Simulation summary

| crystal | symmetry | method | result |
|---|---|---|---|
| CoBaGeO | P4/nmm | r2SCAN+rVV10 | largest local moment 0.29 μB; magnetization 0.00 T; abs(P(E_F)) 0.00 %; energy of the lowest non-ferromagnetic order relative to the ferromagnetic state -50 meV per magnetic atom |
| VNb₂Ba₃O₉ | P3̄m1 | r2SCAN | largest local moment 1.80 μB; magnetization 0.00 T; energy of the lowest non-ferromagnetic order relative to the ferromagnetic state -97 meV per magnetic atom |